## a-SiO2 surface at a coverage of 4.1 OH/nm², band of the rock of CH3 bonded to Si (the highest in wavenumber of 3 such; 2 modes per cell) at the reacting site after the step O-H* + SiMe3(OMe) → O-SiMe2(OMe)* + CH4, A_cell = 1.5 nm²
r2SCAN+rVV10 results
remark: such values missed their lab check in r2SCAN+rVV10; one small patch, and a learned potential made the glass; the product may have lower forms
intensity-weighted band centre (harmonic): 858 cm^-1
harmonic frequency of the deuterated isotopologue (D replacing H): 771 cm^-1